Computed values

* gas-phase ligand exchange between Pt(CH3)2(CO)2 and AlCl3 to form Pt(CH3)Cl(CO)2 and Al(CH3)Cl2: ωB97X-D3(BJ) first reactant's reacting Pt–C bond length 2.09 Å, Mayer bond index for the Pt-C bond that reacts in the first reactant 0.88, Hirshfeld charge q_Pt in reactant 1 0.27 e, R_Al–Cl (reacting bond in reactant 2) 2.07 Å, BO_Mayer(Al–Cl) of the reacting bond in reactant 2 1.27, Hirshfeld charge on Al in the second reactant 0.54 e
* the reaction Rh(CO)2* → Rh(CO)* + CO* on Rh(111): optB88-vdW//rev-vdW-DF2 (remark: the same calculation in rev-vdW-DF2 missed its lab check) reaction barrier measured from the adsorbed reactant 0.24 eV
* aqueous-phase OH⁻ attack cleaving the Zr–N linkage of the ZrF3-NHZr(OH)3 cluster representing an oxidized zirconium nitride surface, 1 M etchant, +3 explicit H2O, hydrolytic cleavage: ωB97M-V/C-PCM//B3LYP-D4 (remark: this method missed its lab check; the change with temperature is unreliable; the metal has fewer neighbors than in many solids, so may react far more easily than its film; the metal may hold too few waters; ωB97M-V's barriers on metals are below measured ones; forms with a further bridge, which can be much lower, were left out) log10 of the Eyring rate constant per bond (s⁻¹) at 80 °C and 1 M etchant 6.3
* periodic bulk crystal of AlF3 (space group R-3c), etch reaction AlF3(s) + 2 Hacac(g) → AlF(acac)2(g) + 2 HF(g): HSE06-D3(BJ)//r2SCAN+rVV10 (remark: only r2SCAN+rVV10 has a lab check's verdict) overall ΔE per removed atom 2.04 eV
* lone Y adatom on a suspended 1H-MoS2 sheet, one layer thick, where the three S columns around one ring are vacant, at the relaxed adatom position: r2SCAN+rVV10 (remark: this method missed its lab check) distance from the sheet's mid-plane 2.11 Å
* CCHC(CC)CHCHCC adsorbed on the Ru(0001) surface: r2SCAN+rVV10//rev-vdW-DF2 (remark: the same calculation in rev-vdW-DF2 missed its lab check) E_f (vs. CH4(g), H2(g)) 10.95 eV
* InGaZnO4 (space group P2/m), vacancy of Zn next to interstitial H, with its cations ordered, net spin 1 μB at charge 0 and 0 μB at charge -1: r²SCAN (remark: one charge is never the lowest (negative U); such energies were too low in their lab check) classical (Franck-Condon) emission energy for radiative electron capture at charge 0 1.26 eV, E_opt (vertical), hole photoionization to the valence band from charge 0 0.53 eV
* α-alumina, Zn_Al, charge +1, spin 1, about C3 symmetry, nucleus: O with 4 Al at 1.86 to 1.99 Å, 3.81 Å from the atom with the most spin, mean of 3 alike: HSE06 isotropic part of the ¹⁷O hyperfine tensor -1.63 MHz, A_dip(¹⁷O) (A∥ = A_iso + 2A_dip) -1.79 MHz, eQV_zz/h at the ¹⁷O nucleus 2.34 MHz, η_EFG 0.47, Voronoi atomic spin population ρ 0.020 electrons, s-orbital spin population in the atom's PAW sphere 0.001 electrons
* a Si dangling bond (backed by two Si and one O) near the interface of SiO2 on Si(001), 1.2 Å into the Si from interface 1, total charge 0, reaction: Si• + H2S → Si-SH + H: HISS (remark: one path at one site in one model; the bonds that change differ from those named; the released atom ends up bonded, not free; not checked against measurements) energy of the transition state relative to the final state 1.29 eV
* dissociation of SeF6 into SeF5 and F in the gas phase: PBE0-D3(BJ)//ωB97X-D3(BJ) (remark: not checked against measurements) BDE at 0 K 3.48 eV
* BN (space group F-43m), As on B's site, neutral, 1e20 defects/cm³: PBEsol (partly with r2SCAN force constants) + T-matrix and Boltzmann transport (remark: the same calculation in r2SCAN missed its lab check; from a small supercell, whose images affect the defect strongly) average defect scattering rate of 3 THz phonons from mass contrast alone 0.80 ns⁻¹, average defect scattering rate of 4 THz phonons from mass contrast alone 3.3 ns⁻¹, average defect scattering rate of 6 THz phonons from mass contrast alone 45 ns⁻¹, average defect scattering rate of 8 THz phonons from mass contrast alone 500 ns⁻¹, average defect scattering rate of 12 THz phonons from mass contrast alone 94 ns⁻¹, average defect scattering rate of 16 THz phonons from mass contrast alone 66 ns⁻¹
* amorphous InGaZnO_x (In/Ga/Zn molar ratio 1/3/6), Zn atom (neighbours O at 1.92, 1.93 and 1.99 Å; H at 1.73 Å; nearest metal Zn at 2.88 Å; 1.73 Å from the defect) at interstitial H (charge 0; as H on metal; nearest metals Zn at 1.7 Å, Zn at 1.7 Å, Zn at 2.8 Å, Zn at 3.0 Å and Zn at 3.1 Å): r²SCAN (remark: a learned potential made the glass; the structure isn't a minimum in HSE06; this form is never the stable one in HSE06) s-orbital spin population in the atom's PAW sphere -0.005 electrons, p-orbital spin population in the atom's PAW sphere 0.010 electrons, d-projected spin population within the atomic PAW sphere 0.032 electrons